Calculations on R-3m Ba2NF(0001) on P-3m1 Nd2O3(01-11), fit 2 with r2SCAN+rVV10 yield an interface separation energy of 1.13 J m⁻², a smallest cross-interface atomic separation of 2.42 angstrom and an interfacial dipole of -0.294 eV.
With r2SCAN+rVV10, we obtain for P-3m1 Nd2O3(0001) on Pm-3m SrTiO3(100) an interface separation energy of 1.51 J m⁻², a smallest cross-interface atomic separation of 1.88 angstrom and an interfacial dipole of -0.349 eV.
With r2SCAN+rVV10, we obtain for Na(110) on rock salt-type ZrN(110) a work of interfacial separation per unit area of 1.43 J m⁻², a work of adhesion (capped at twice the metal surface energy) of 0.526 J m⁻², a wetting angle of 0 deg and an interfacial distance of 2.14 angstrom.
Calculations on a SrPd5(11-21)/NdNbO4(110) stack with r2SCAN+rVV10 (remark: this method failed a lab check: work of separation) yield an interface separation energy of 1.38 J m⁻².
With r2SCAN+rVV10, we obtain for P-3m1 MgAl2C2(0001) on P21/c SrNb2O6(101) an interface separation energy of 1.57 J m⁻², a smallest cross-interface atomic separation of 1.80 angstrom and an interfacial dipole of -0.681 eV.
Calculations on P63mc MgTe(11-20) on Fm-3m MgSe(100) with r2SCAN+rVV10 yield an interface separation energy of 0.315 J m⁻², a smallest cross-interface atomic separation of 2.89 angstrom and an interfacial dipole of 0.821 eV.
Calculations on Imm2 Cu2SnTe3(010) on P-4m2 AlInP2(001) [zincblende (100)] with r2SCAN+rVV10 (remark: this method failed a lab check: work of separation) yield an interface separation energy of 0.463 J m⁻².
Calculations on a PtSb(10-10)/Cu(100) stack, coincidence cell 2 with r2SCAN+rVV10 yield an interface separation energy of 1.91 J m⁻², a smallest cross-interface atomic separation of 2.45 angstrom and a work function of PtSb minus that of Cu of 0.0932 eV.
With r2SCAN+rVV10, we obtain for Fm-3m MgSe(100) on Cmc21 K2Se3(010) an interface separation energy of 0.492 J m⁻², a smallest cross-interface atomic separation of 2.87 angstrom and an interfacial dipole of 1.78 eV.
Calculations on a La2O2Te(103)/Pr2O2Te(103) stack with r2SCAN+rVV10 yield an interface separation energy of 1.74 J m⁻², a smallest cross-interface atomic separation of 2.36 angstrom and an interfacial dipole of -0.178 eV.
Calculations on a TiC(100)/Ba3In2O6(001) stack with r2SCAN+rVV10 (remark: this method failed a lab check: work of separation) yield an interface separation energy of 1.17 J m⁻².
With r2SCAN+rVV10, we obtain for a CaWO4(001)/PrN(100) stack an interface separation energy of 0.793 J m⁻², a smallest cross-interface atomic separation of 2.62 angstrom and an interfacial dipole of 0.0745 eV.
With r2SCAN+rVV10, we obtain for an Au(100)/hexagonal NbN(10-10) stack an interface separation energy of 1.77 J m⁻², a smallest cross-interface atomic separation of 2.22 angstrom and a work function of Au minus that of NbN of -0.503 eV.
Calculations on a SrTl(110)/cubic La2O3(110) stack with r2SCAN+rVV10 (remark: this method failed a lab check: work of separation) yield an interface separation energy of 1.21 J m⁻².
With r2SCAN+rVV10, we obtain for a Nb4AlC3(0001)/Pt5Se4(001) stack an interface separation energy of 3.04 J m⁻², a smallest cross-interface atomic separation of 2.58 angstrom and a work function of Nb4AlC3 minus that of Pt5Se4 of -0.777 eV.
Calculations on I4/mmm Ca4P2O(001) on P42/mnm TiO2(100) with r2SCAN+rVV10 yield an interface separation energy of 0.995 J m⁻², a smallest cross-interface atomic separation of 2.22 angstrom and an interfacial dipole of -1.73 eV.
With r2SCAN+rVV10, we obtain for P21/c ZnAs2(100) on P4/nmm NdSF(001) an interface separation energy of 0.503 J m⁻², a smallest cross-interface atomic separation of 3.25 angstrom and an interfacial dipole of -0.556 eV.
Calculations on a PdTe(10-10)/RhTe(10-10) stack with r2SCAN+rVV10 yield an interface separation energy of 1.40 J m⁻², a smallest cross-interface atomic separation of 2.73 angstrom and a work function of PdTe minus that of RhTe of 0.164 eV.
Calculations on a Mo3Te4(10-11)/Cu(100) stack with r2SCAN+rVV10 yield an interface separation energy of 1.52 J m⁻², a smallest cross-interface atomic separation of 2.49 angstrom and a work function of Mo3Te4 minus that of Cu of 0.435 eV.
With r2SCAN+rVV10, we obtain for a TiN(100)/OsSi(100) stack (remark: this method failed a lab check: work of separation) an interface separation energy of 2.40 J m⁻².
With r2SCAN+rVV10, we obtain for a Fe3Si(100)/NaYS2(10-14) stack (remark: this method failed a lab check: work of separation) an interface separation energy of 1.27 J m⁻².
With r2SCAN+rVV10, we obtain for a KZnF3(100)/Hg2GeSe4(001) stack an interface separation energy of 0.489 J m⁻², a smallest cross-interface atomic separation of 2.44 angstrom and an interfacial dipole of 0.818 eV.
With r2SCAN+rVV10, we obtain for a Ge3N4(10-10)/cubic SrZrO3(110) stack an interface separation energy of 1.90 J m⁻², a smallest cross-interface atomic separation of 1.71 angstrom and an interfacial dipole of -0.188 eV.
With r2SCAN+rVV10, we obtain for Pmc21 ScAlN2(010) [wurtzite (10-10)] on Pnma Mg2SiO4(010), fit 2 an interface separation energy of 2.15 J m⁻², a smallest cross-interface atomic separation of 2.08 angstrom and an interfacial dipole of -0.142 eV.